Ir(111)-(2×2) with 0.25 ML of O in fcc sites, surface Ir atom (bonded to 9 Ir; 1.3 Å below the surface's top heavy atom; one of 4 alike) by r2SCAN ΔSCF on r2SCAN+rVV10 geometries -> Fermi-referenced Ir 4f7/2 XPS binding energy calibrated to a single measured peak 60.08 eV, Ir 4f7/2 BE shift from the substrate signal -0.73 eV, initial-state contribution to the Ir 4f7/2 core-level shift relative to the substrate peak -0.71 eV, final-state contribution to the Ir 4f7/2 core-level shift relative to the substrate peak -0.02 eV
hydroxylated α-Al2O3(0001), with 15.3 bridging OH per nm², Ir atom (in C10H14IrO4; bonded to 3 O, and to 3 O of the surface) of the adsorbed product of the step O-H* + Ir(acac)3 → O-Ir(acac)2* + Hacac, coverage 0.73 per nm² by r2SCAN ΔSCF on r2SCAN+rVV10 geometries (remark: its lab check passed, but had no case like this; its calibration, in a metal, may not carry over; the product may have lower forms; less sure for a transition metal in a compound) -> Ir 4f7/2 core-level binding energy (CLBE, from the surface's pre-adsorption vacuum level, aligned to one measured peak) 66.53 eV